crystal; symmetry; functional; formation energy per atom [eV atom⁻¹]
La2GeTe4; Pbam; r2SCAN+rVV10; -1.28
Li3Nd3Sb4; I-43d; r2SCAN+rVV10; -0.95
NbRe2Rh5; Pmmn; r2SCAN; -0.38
orthorhombic Hf3Ta2Ga2Si; Cmcm, No. 63; r2SCAN; -0.62
trigonal Mn2Te2Se; P-3m1, No. 164; r2SCAN+rVV10; -0.61
triclinic BiP2O6F; P-1, No. 2; r2SCAN+rVV10; -2.28
triclinic CsRuClO6; P-1, No. 2; r2SCAN; -0.86
tetragonal LiSi3BO8; P-4, No. 81; r2SCAN; -2.81
NiTi2NbN5; P21; r2SCAN; -1.05
tetragonal TaMn; I41/amd, No. 141; r2SCAN; -0.01
AuTaSe; C2/m; r2SCAN+rVV10; -0.46
Li2IrTeSe5; P-1; r2SCAN; -0.60
half-Heusler TiNiSn; -; r2SCAN; -0.58
orthorhombic Nb3N; Cmcm, No. 63; r2SCAN; -0.42
orthorhombic YPd3Bi3; Cmcm, No. 63; r2SCAN+rVV10; -0.50
monoclinic NbCuAu3As3; C2/m, No. 12; r2SCAN+rVV10; -0.15